DFT results

Q: What does r²SCAN+rVV10 give for a surface Cu atom (bonded to 9 Cu, and to Si of the adsorbate; level with the adsorbate-free surface's top heavy atom; one of 2 alike) beside reacted SiH3(OH) (split into H3OSi (on Cu) and H (on Cu)) on bare Cu(111) (coverage 1.14 per nm²) (remark: other products may be lower)?
A: The shortest Cu–Cu bond is 2.48 Å, the max. Cu-Cu bond distance is 2.57 Å and the copper–silicon bond distance to the adsorbate is 2.47 Å.